BEEF-vdW predicts that ordered In0.25Ga0.75TlSe2 (#156) (in the InGa3Al4Se8 lattice) has a computed band-gap energy of 0.28 eV.